{"compound": "bare AlN(10-10)", "system": "band of the antisymmetric C-H stretch of CH3 bonded to Si (the lower in wavenumber of 2 such; 2 modes per cell) at the reacting site after the step SiMe3(NMe2) → SiMe3* + NMe2*, cell area 0.9 nm²", "method": "r2SCAN+rVV10", "remark": "the product may have lower forms", "average length of the stretching bonds [angstrom]": 1.094, "interatomic force constant along the bond axis, from the Cartesian Hessian [eV/Å²]": 30.0}
{"compound": "amorphous HfO₂ surface with 6.7 fluorine atoms per square nanometer", "system": "band of the antisymmetric Hf-F stretch of F bonded to two Hf (mixed with the skeletal bend at Hf bonded to five F and O; one mode per cell), cell area 1.2 nm²", "method": "PBEsol", "remark": "one small patch, and a learned potential made the glass", "average length of the stretching bonds [angstrom]": 2.113}
{"compound": "In₂O₃(111) (bixbyite, hydroxylated, 3.4 bridging OH/nm²)", "system": "band of the antisymmetric Hf-Cl stretch of Cl bonded to Hf (mixed with the skeletal bend at In bonded to six O; the higher in wavenumber of 2 such; one mode per cell) at the reacting site after the step O-H* + HfCl4 → O-HfCl3* + HCl, cell area 1.8 nm²", "method": "PBEsol", "remark": "the product may have lower forms", "average length of the stretching bonds [angstrom]": 2.344}
{"compound": "Q³ α-cristobalite SiO₂(101) surface (4.9 SiOH nm⁻²)", "system": "band of the Si-O stretch of O bonded to Mo and Si (one mode per cell) at the reacting site after the step O-H* + Mo(NtBu)2(NMe2)2 → O-Mo(NtBu)2(NMe2)* + HNMe2, cell area 1.6 nm²", "method": "PBEsol", "remark": "the product may have lower forms", "average length of the stretching bonds [angstrom]": 1.607}
{"compound": "clean Si(111)-2×2 with adatoms", "system": "band of the Si-H stretch of SiH bonded to four Si (one mode per cell) at the reacting site after the step SiH4(g) → SiH3* + H* (at an adatom and the nearest rest atom (bare Si and bare Si)), cell area 1.5 nm²", "method": "r2SCAN+rVV10", "remark": "the product may have lower forms", "average length of the stretching bonds [angstrom]": 1.497, "interatomic force constant along the bond axis, from the Cartesian Hessian [eV/Å²]": 15.9}
{"compound": "β-Si3N4(0001) with 6.0 NH2 and 6.0 NH per nm²", "system": "band of the N-H stretch of hydrogen-bonded NH bonded to Hf and Si (one mode per cell) at the reacting site after the step N-H* + HfCp(NMe2)3 → N-Hf(C5H5)(NMe2)2* + HNMe2, 1.5 nm² cell", "method": "PBEsol", "remark": "the product may have lower forms", "average length of the stretching bonds [angstrom]": 1.041}
{"compound": "hydroxylated α-Al₂O₃(0001) slab bearing 15.3 bridging OH per square nanometer of surface", "system": "band of the symmetric Si-C stretch of CH3 bonded to Si (one mode per cell) at the reacting site after the step O-H* + SiMe3(NMe2) → O-SiMe3* + HNMe2, cell area 1.4 nm²", "method": "r2SCAN+rVV10", "remark": "the product may have lower forms", "average length of the stretching bonds [angstrom]": 1.883, "interatomic force constant along the bond axis, from the Cartesian Hessian [eV/Å²]": 13.8, "share of the assigned vibration in the band [%]": 40}
{"compound": "Si0.5Ge0.5(100)-(2×1), with one H on each dimer atom", "system": "band of the Si-H stretch of SiH bonded to three Ge (mixed with the Si-H stretch of SiH bonded to two Ge and Si; one mode per cell) at the reacting site before the step Si-H* + Hf(NMe2)4 → Si-Hf(NMe2)3* + HNMe2, 1.2 nm² cell", "method": "PBEsol", "remark": "one random arrangement of the alloy", "average length of the stretching bonds [angstrom]": 1.506}